At the DFT (r2SCAN) level, Ta3MoNi2B4 [Pmm2] shows a formation energy of -0.69 eV atom⁻¹.
At the DFT (r2SCAN) level, Pd8Ge [I4/mmm] shows a formation energy of -0.16 eV atom⁻¹.
According to DFT (r2SCAN), V2ReCo [Fm-3m] has a formation energy of -0.25 eV atom⁻¹.
According to DFT (PBEsol), TaVCr [Cmcm] has a formation energy of -0.15 eV atom⁻¹.
At the DFT (r2SCAN) level, YBiHf2O8 [P1] shows a formation energy of -2.97 eV atom⁻¹.
According to r²SCAN+rVV10, ScInTeO6 [P321] has a formation energy of -2.21 eV atom⁻¹.
According to DFT (PBEsol), KY4CoNi2C9 [Pmn21] has a formation energy of -0.25 eV atom⁻¹.
According to DFT (r2SCAN), Hf8Ga4N [P4/mmm] has a formation energy of -0.56 eV atom⁻¹.
At the DFT (r2SCAN) level, BiMgZnInO6 [R3] shows a formation energy of -1.71 eV atom⁻¹.
At the DFT (r2SCAN) level, Sc6Cd2N [Fm-3m] shows a formation energy of -0.67 eV atom⁻¹.
According to DFT (r2SCAN), Ti5Ga2N [I4/mmm] has a formation energy of -0.78 eV atom⁻¹.
At the DFT (PBEsol) level, La2Ru2Si2O [P-4m2] shows a formation energy of -1.32 eV atom⁻¹.
According to DFT (r2SCAN), YCuGa3 [I4mm] has a formation energy of -0.54 eV atom⁻¹.
At the DFT (r2SCAN) level, LaCo11Al2 [I-42m] shows a formation energy of -0.11 eV atom⁻¹.
At the r²SCAN+rVV10 level, Y2CTe [P63/mmc] shows a formation energy of -1.12 eV atom⁻¹.
At the DFT (r2SCAN) level, NiZnAl2 [P4/mmm] shows a formation energy of -0.27 eV atom⁻¹.